DFT results

Crystal, Space group, Case, Method, Remark, Result, observed
AgCuZnSnTe4, I-4, (103) surface, r²SCAN+rVV10, -, γ_surf 0.49 J m⁻², -
Ta3Sb, Pm-3n, -, r²SCAN, -, magnetic moment per atom 0.00 μ_B/atom, -
ordered Hf0.125Zr0.875, "Immm, No. 71", -, r²SCAN, -, Wulff shape elongation 1; flatness of the Wulff construction 1.054; area fraction of the dominant facet family in the Wulff shape 21 %; average surface energy γ_avg of the Wulff particle 1.79 J m⁻²; E_form (5 nm NP) 0.349 eV atom⁻¹; degree of sphericity of the equilibrium crystal habit 0.96, -
AgTa2F12, P-1, "double counting: following, kelvin: 600", "r²SCAN+DMFT at 600 K, paramagnetic", -, "Eg (DMFT, paramagnetic) 4.9 eV; maximum persistent local moment μ_loc (one Cartesian component, paramagnetic DMFT) 0.92 μ_B; maximum root-mean-square z component of the instantaneous local moment in DMFT 0.96 μ_B", -
monazite-type LaAsO4, P21/c, -, HSE, -, ΔHf -2.49 eV atom⁻¹, formation enthalpy = -1556.9 kJ/mol (298 K)
Hg8Cd15TcSe16S8, P1, -, r²SCAN+rVV10, -, ΔHf -0.51 eV atom⁻¹, -
Bi2Al4O9, Pbam, -, r²SCAN, -, ε_elec from r2SCAN 3.95, -
Sc3O4Br, "Pmmn, No. 59", -, r²SCAN, -, magnetic moment per atom 0.00 μ_B/atom, -
Ca-Pt-Al compound CaPtAl6, "P4/mmm, No. 123", -, r²SCAN, -, bulk modulus K 85 GPa, -
La-Al compound La3Al, "Pm-3m, No. 221", -, r²SCAN, -, minimum site-exchange energy of two unlike atoms 1.04 eV, -
CaY8Ni3F32, C2/m, -, r²SCAN+U, -, ΔHf -3.97 eV atom⁻¹, -
Ti-Ir compound TiIr2, "Cmmm, No. 65", -, r²SCAN, -, density ρ 16.49 g/cc; formation energy with respect to competing phases 1 meV/atom; atomization energy per atom 7.16 eV atom⁻¹; DOS(EF) 0.56 per eV per atom, -
osarsite (OsAsS), P21/c, (11-1) surface, r²SCAN, -, γ_surf 1.57 J m⁻², -
Ti5VC4, C2/m, (11-2) surface, r²SCAN, -, E_vac − EF 3.78 eV, -
Sr8HgBi5, I-4, -, r²SCAN+rVV10, -, atomic volume 36.9 Å³ per atom, -
Sr-Ni-Ga compound Sr2Ni9Ga, "Cmmm, No. 65", -, r²SCAN, -, rigidity modulus 57 GPa; tensile modulus 148 GPa, -
Lu7FeW8O32 (lutetium iron tungsten oxide), "P1, No. 1", -, r²SCAN+U, -, ΔHf -2.82 eV atom⁻¹, -
Rh-Bi compound RhBi2, "P21/c, No. 14", -, r²SCAN+rVV10, -, density ρ 11.81 g/cc; formation energy with respect to competing phases -49 meV/atom; atomization energy per atom 3.87 eV atom⁻¹; DOS(EF) 0.16 per eV per atom, "density = 11.86 g/cm³ (α, pycnometric)"
Ni5RhIn3PbSn2, "Pmm2, No. 25", -, r²SCAN, the magnetic order is undecided, magnetic moment per atom 0.00 μ_B/atom, -
Nb-W compound Nb2W3, "I4/mmm, No. 139", -, r²SCAN, -, rigidity modulus 99 GPa; tensile modulus 262 GPa, -
calcium carbonate (CaCO3), "P-1, No. 2", (001) face, r²SCAN, -, γ_surf 0.42 J m⁻², "CaCO3 (R-3c): surface energy = 0.23 J/m² (single crystal, 298 K)"
anhydrous potassium alum (KAl(SO4)2), "P-3m1, No. 164", (0001) face, r²SCAN, -, E_vac − E_VBM 5.99 eV, -
ZrTa3C4 (zirconium tantalum carbide), "I4/mmm, No. 139", -, r²SCAN, -, ΔHf -0.78 eV atom⁻¹, -
Li7NbO6 (lithium niobium oxide), "P1, No. 1", -, r²SCAN, -, ε_elec from r2SCAN 3.41, -
CdGa4P4S, "R3m, No. 160", substitutional Ti impurity at the Cd site, the study of a defect in HSE06 (with r²SCAN's lattice and size correction), -, "donor level below the CBM (HSE06) 1.31 eV; distance of the deepest charge transition level from the closer band edge, calculated with HSE06 1.02 eV", -
Mg7Si8O22(O2), "C2/m, No. 12", -, r²SCAN, -, density ρ 2.86 g/cc; formation energy with respect to competing phases 50 meV/atom; atomization energy per atom 5.95 eV atom⁻¹, -
ArRh34S30, "Pm-3m, No. 221", ISPIN = 1, r²SCAN, -, atomic volume 15.4 Å³ per atom, -
BaPd2Ge (barium palladium germanide), "Pmmn, No. 59", -, r²SCAN, -, rigidity modulus 18 GPa; tensile modulus 49 GPa, -
Sr4AlTi2NbO12, "I4/mmm, No. 139", -, r²SCAN+rVV10, -, magnetic moment per atom 0.00 μ_B/atom, -
CaSnGeO5, "C2/c, No. 15", -, r²SCAN, -, magnetic moment per atom 0.00 μ_B/atom, -
Sm2GaTe, R-3m, -, r²SCAN, -, bulk modulus K 60 GPa, -
AgGeSiP3, "Cm, No. 8", -, r²SCAN, -, atomic volume 20.1 Å³ per atom, -